With DFT-PBEsol, we obtain for K2MgSb (potassium magnesium antimonide) (P4/nmm, no. 129) (wavelength: 555, thickness: 200) a lowest plasma energy Ep over electric-field directions of 1.06 eV, a ratio of the two largest principal plasma energies (smaller/larger) of 1, a width of the transparency window above the lowest plasmon of 0.00 eV, a reflectance at 555 nm of 23 %, a −Re(ε)/Im(ε) at a wavelength of 555 nm of 0.00 and a CIE L* of 56. With DFT-HSE06, we obtain for Mg4ZnS5 (magnesium zinc sulfide) (R3m, no. 160) a net magnetization of 0.00 μ_B/atom. Calculations on GeSi3 (I-42d, no. 122) with DFT-r2SCAN yield a V/N of 20.7 Å³ per atom. With DFT-PBEsol, we obtain for Ni4Be5Si2 (nickel beryllium silicide) (P-3m1, no. 164) a shear modulus μ of 91 GPa and a modulus of elasticity in tension of 234 GPa. Calculations on YTe3 (I41/amd) with r2SCAN+rVV10 yield a shear modulus μ of 25 GPa and a modulus of elasticity in tension of 63 GPa. Calculations on the Ti-Ta-Mo compound TiTaMo (C2/m, no. 12) with r2SCAN, from the Fermi surface yield a direction-averaged plasma frequency of 4.08 eV. Calculations on NaCl-type silver iodide with DFT-HSE06 yield a computed energy band gap of 1.74 eV. Measurements on AgI (cubic) find a band gap of 2.8 eV. With DFT-r2SCAN, we obtain for the (102) surface of Ho-Al compound Ho2Al (Pnma, no. 62) a work function of 2.90 eV. Calculations on NiCoO2 (P4/mmm) with r2SCAN+U yield a compression modulus of 203 GPa. Calculations on MgAl2Ti3O10 (magnesium aluminum titanium oxide) (Amm2, no. 38) with DFT-r2SCAN yield a shear modulus μ of 91 GPa and a modulus of elasticity in tension of 235 GPa. With r2SCAN+rVV10, we obtain for Ca4SnTe5 (I4/m) a formation enthalpy of -1.58 eV per atom. With Boltzmann equation in r2SCAN+U, we obtain for Tl2V3O7 (P31c) (temperature: 300) a mean phonon Γ/ω (r2SCAN+U, 300 K) of 4.4 % and a relative coherence contribution to the lattice thermal conductivity at 300 K (r2SCAN+U) of 56 %. Calculations on HfSi2O6 (C2/c, no. 15) with DFT-HSE06 yield a computed energy band gap of 7.44 eV. With DFT-r2SCAN, we obtain for the (010) surface of Dy3Er3Pb2B2 (Pmmm) a surface energy σ of 1.14 J/m2. With r2SCAN+rVV10, we obtain for K4AuI3 (potassium gold iodide) (Cmmm, no. 65) a formation enthalpy of -1.30 eV per atom. Calculations on Cu2MgZrO4 (P2/m) with DFT-r2SCAN yield a formation enthalpy of -2.27 eV per atom. Calculations on CaNiC (calcium nickel carbide) (P42/mmc, no. 131) with DFT-r2SCAN yield a net magnetization of 0.00 μ_B/atom. With ensemble Monte Carlo (on r2SCAN's valleys corrected by HSE06), we obtain for Li4Zn5In2SnN8 (P-42m, no. 111) (bands: hse06, direction: fastest, kelvin: 300, field: 300, length: 50) a maximum of the electron velocity–field curve of 3.36 10⁷ cm/s, an applied field needed to bring electrons to 90% of their highest drift velocity of 51 kV/cm, a mean electron velocity over the first 50 nm of travel (E = 300 kV/cm) of 4.81 10⁷ cm/s and an electron drift mobility in the field direction from Monte Carlo simulation of 2600 cm²/(V s). With DFT-PBEsol, we obtain for the (331) surface of Nb-W compound Nb3W (Fm-3m, no. 225) a work function of 4.23 eV. Calculations on MgGa2As2Se4 (R-3m, no. 166) with r2SCAN+rVV10 yield a ρ of 4.86 g/cc, a formation energy ΔEcp relative to the most competing phases of 32 meV/atom and a cohesive energy of the solid of 3.44 eV per atom. Calculations on TlCuO (C2/c) with r2SCAN+U yield a compression modulus of 15 GPa. With DFT-PBEsol, we obtain for CsTl2CuTiTe4 (P212121, no. 19) a ρ of 6.33 g/cc and a formation energy ΔEcp relative to the most competing phases of 30 meV/atom. With DFT-r2SCAN, we obtain for Sc4TaNb3O16 (scandium tantalum niobium oxide) (Pmm2, no. 25) a static dielectric constant of 80.2. Calculations on InSBr (Pbca) with DFT-HSE06 yield a formation enthalpy of -0.79 eV per atom.